DFT results

trigonal NaScW2O8 (space group #164) / r2SCAN (remark: doubtful: two programs disagree under PBEsol) / imaginary part of the refractive index at 193 nm: 1.248
hexagonal PtGe (space group #194), constrained to the NiGe lattice / PBEsol / imaginary part of the refractive index at 193 nm: 1.666
trigonal InAlW2O8 (space group #164) / PBEsol (remark: doubtful: two programs disagree under PBEsol) / imaginary part of the refractive index at 193 nm: 1.228
rhombohedral FeTlO3 (space group #148), +2.25% shear deformation between [1-100] and [11-20] / PBEsol (remark: doubtful: two programs disagree under PBEsol) / imaginary part of the refractive index at 193 nm: 1.541
monoclinic InAlCl6 (space group #5) / rev-vdW-DF2 / imaginary part of the refractive index at 193 nm: 0.402
monoclinic Mg2ZnSnO4 (space group #12) / PBEsol (remark: doubtful: it relaxed to a cell whose proportions differ from the given one's by over 8%) / imaginary part of the refractive index at 193 nm: 1.070
K2Hf2O5 (space group C2/m) / PBEsol (remark: doubtful: two programs disagree under PBEsol) / imaginary part of the refractive index at 193 nm: 0.859
tetragonal TaRu / PBEsol (remark: doubtful: two programs disagree under PBEsol) / imaginary part of the refractive index at 193 nm: 3.209
SnZrO3 (space group Amm2) / r2SCAN / imaginary part of the refractive index at 193 nm: 2.039
Pd2PtHg2O8 (space group C2/m) / PBEsol (remark: doubtful: two programs disagree under PBEsol) / imaginary part of the refractive index at 193 nm: 1.188
tetragonal Ba3GeTe4 (space group #123) / r2SCAN (remark: doubtful: two programs disagree under PBEsol) / imaginary part of the refractive index at 193 nm: 1.734
BaAgPS4 (space group I-4) / PBEsol (remark: doubtful: it relaxed to a cell whose proportions differ from the given one's by over 8%) / imaginary part of the refractive index at 193 nm: 1.344
rhombohedral FeNiHf2O6 (space group #146) / PBEsol (remark: doubtful: two programs disagree under PBEsol) / imaginary part of the refractive index at 193 nm: 1.013
Sr2TeI2 (space group P-3m1) / rev-vdW-DF2 / imaginary part of the refractive index at 193 nm: 1.771
trigonal Sr2SI2 (space group #164) / rev-vdW-DF2 / imaginary part of the refractive index at 193 nm: 1.412
hexagonal RbAs4N3O6 (space group #191) / rev-vdW-DF2 / imaginary part of the refractive index at 193 nm: 1.502